{"formula": "In2AlBAs4", "sg": "Amm2, orthorhombic", "xc": "DFT (r2SCAN)", "lowest optical phonon at the zone centre (negative if imaginary) [cm⁻¹]": 48.15}
{"formula": "CoPt3", "sg": "Pm-3m, cubic", "xc": "vdW-DF", "lowest optical phonon at the zone centre (negative if imaginary) [cm⁻¹]": 88.79}
{"formula": "kesterite copper zinc tin selenide", "sg": "I-4, tetragonal", "case": "under 4.5 GPa", "xc": "DFT (r2SCAN)", "lowest optical phonon at the zone centre (negative if imaginary) [cm⁻¹]": 53.58, "mean lattice thermal conductivity at 300 K [W/(m K)]": 7.741, "lattice thermal conductivity across the c axis at 300 K [W/(m K)]": 7.674, "lattice thermal conductivity along the c axis at 300 K [W/(m K)]": 7.876, "mean lattice thermal conductivity at 300 K with a single isotope of each element [W/(m K)]": 7.868, "observed": "Cu2ZnSnSe4 (I-4) at ambient pressure: thermal conductivity 3.2 W/(m K)"}
{"formula": "wurtzite gallium monoarsenide", "sg": "P6_3mc, hexagonal", "case": "(11-20)-plane biaxial strain: +1.5%", "xc": "hybrid DFT (HSE06)", "lowest optical phonon at the zone centre (negative if imaginary) [cm⁻¹]": 63.03}
{"formula": "NaMoAl2F6", "sg": "Fm-3m, cubic", "xc": "DFT (PBEsol)", "lowest optical phonon at the zone centre (negative if imaginary) [cm⁻¹]": -156.7}
{"formula": "Bi2ScInO", "sg": "P4/mmm, tetragonal", "xc": "MACE-MPA-0 (machine-learned potential)", "lowest optical phonon at the zone centre (negative if imaginary) [cm⁻¹]": -76.17}
{"formula": "HfZrAg2", "sg": "P4mm, tetragonal", "xc": "DFT (PBEsol)", "lowest optical phonon at the zone centre (negative if imaginary) [cm⁻¹]": 118.6}
{"formula": "Zn3PtSn8", "sg": "Pm-3m, cubic", "xc": "HISS", "lowest optical phonon at the zone centre (negative if imaginary) [cm⁻¹]": 55.45}